First-principles data

ωB97X-D3(BJ) gives the gas-phase conversion of SiF₂I₂ to SiFI₃ via protonolysis by HI with release of HF a new Si–I bond length in the first product of 2.39 Å, a Si–I Mayer bond order in the first product (new bond) of 1.23, a Hirshfeld partial charge on the Si atom of the first product of 0.27 e, a distance between the newly bonded H and F atoms in the second product of 0.93 Å and a second-product Mayer bond order for the newly created H–F bond of 0.97.

ωB97X-D3(BJ) predicts that the gas-phase ligand exchange SiH2I2 + Al(N(CH3)2)3 → SiH2IN(CH3)2 + Al(N(CH3)2)2I has a Si–I bond distance (reacting bond, first reactant) of 2.41 Å, a Mayer bond index for the Si-I bond that reacts in the first reactant of 1.18, a Hirshfeld partial charge on the Si atom of the first reactant of 0.24 e, a r(Al-N) for the reacting bond of reactant 2 of 1.78 Å, a BO_Mayer(Al–N) of the reacting bond in reactant 2 of 1.11 and an Al Hirshfeld charge (reactant 2) of 0.58 e.